When AgIn2SbTe2 [I-4m2] is calculated with HSE06+D3, the formation energy is -0.23 eV per atom.

We ran r2SCAN on Nb2Mn2Co4Sb3As [C2, no. 5] and found that its formation energy is -0.31 eV per atom.

When Zr5Sb2 [Ibam] is calculated with r2SCAN, the formation energy is -0.57 eV per atom.

When Hf2CSb2 [P-3m1, no. 164] is calculated with r2SCAN, the formation energy is -0.68 eV per atom.